MS0 gives $\mathrm{Ga_{Mn}}$ in CsLiMnTe$_{2}$ (I-4m2) (1 of 5 replaced) (remark: not the ground state; doubtful: it includes the strain energy of another functional's geometry) an energy of substitution of 0.80 eV. MN12-SX gives $\mathrm{Hg_{Cd}}$ in CdZn$_{3}$Te$_{4}$ (P1) (1 of 4 replaced) a theoretical largest energy gap near the Fermi level of 1.783 eV and a theoretical E$_{LUMO}$ − E$_{HOMO}$ of 1.783 eV. PBEsol+SOC predicts that a neutral Hf vacancy (next to 6 Se) in Hf2Sn2S3Se5 (P3m1) (36-atom cell) (remark: doubtful: the moment doesn't fit the electron count, so bands are partly filled on this k-mesh) has a total magnetic moment per cell of 1.141 Bohr magnetons, a maximum local spin moment of 0.123 Bohr magnetons and a magnitude of the largest atomic orbital magnetic moment of 0.001 Bohr magnetons. r2SCAN+rVV10 predicts that a (110)-oriented Fe$_{4}$Pt surface (I4/m) (4.6 Å thick film) has a density of electronic states g(E) within roughly 0.2 eV on either side of the Fermi level of 1.001 states/eV per atom, a DOS spin polarization near E$_{F}$ of -68.97 % and a maximum local spin moment of 3.256 Bohr magnetons. DFT-r2SCAN gives the (11-20) surface of KIrF6 (R-3m) (3.8 Å film) a theoretical bandgap energy of 0.44 eV. DFT-PBEsol gives ZrTaCoSi$_{2}$ (I-4m2) a bulk modulus B of 173 GPa. DFT-HSE06 predicts that $\mathrm{Pd_{Rh}}^{×}$ (site 2 of 3) in Y$_{4}$Rh$_{3}$Pd (P4/mmm) (32-atom simulation cell) has a density of electronic states g(E) within roughly 0.4 eV on either side of the Fermi level of 0.453 states/eV per atom. When Ti2Ni (Fd-3m) is measured, the formation enthalpy is -0.2891 eV/atom (298 K). DFT-PBEsol gives Ti2Ni (Fd-3m) an E$_{f}$ of -0.29 eV/atom. PET-MAD-S 1.6 (machine-learned potential) predicts that Tl5F3Br2 (C2/m) has a lowest zone-centre optic mode frequency (negative when imaginary) of 19.39 1/cm. DFT-r2SCAN gives a thin (001)-oriented layer of Ti$_{5}$MoMn$_{6}$ (~12 Å thick ({110} of the parent cubic lattice)) (remark: doubtful) a work function φ of 4.44 eV. r2SCAN+SOC gives HfRh$_{2}$Zn (Fm-3m) a density of electronic states g(E) within roughly 0.4 eV on either side of the Fermi level of 0.243 states/eV per atom. DFT-r2SCAN gives a (110)-oriented FeCo$_{2}$Ni surface (P4mm) (5.2 Å thick film) a density of electronic states g(E) within roughly 0.2 eV on either side of the Fermi level of 0.794 states/eV per atom, a DOS spin polarization near E$_{F}$ of -53.54 % and a maximum local spin moment of 3.093 Bohr magnetons. r2SCAN+rVV10+SOC gives $\mathrm{Cu_{Pd}}$ in Pd$_{3}$AuSn$_{2}$Sb$_{6}$ (R-3) (1 of 6 replaced) (remark: doubtful: it includes the strain energy of another functional's geometry) an energy of substitution of 1.31 eV. SCAN+rVV10 predicts that a (100)-oriented In$_{2}$AlAs$_{2}$Sb surface (I-4m2) (8.6 Å thick film) has an electron affinity of 3.96 eV. DFT-HSE06 gives $\mathrm{Pd_{Zn}}^{×}$ in La$_{5}$Pd$_{5}$Zn$_{2}$ (C2/m) (pure-element reservoirs, 36-atom supercell) (remark: doubtful: it includes the strain energy of another functional's geometry) a ΔE$_{f}$ of -0.85 eV. r2SCAN+SOC gives Ba$_{2}$Ag (P-3m1) an average volume per atom of 52.6 Å³/atom.